crystal	system	theory	remark	direct multiphonon capture cross-section at 300 K (hole capture at charge +2) [cm²]
hexagonal GaN	V_N-P_N associate, net spin 0 μB at charge +3 and 1 μB at charge +2	r2SCAN + one-dimensional multiphonon theory with HSE06 coupling	one charge is never the lowest (negative U); one charge would lose its carrier to a band; the repulsion is overstated; such values missed their lab check badly, and real capture can be far faster	3.2e-24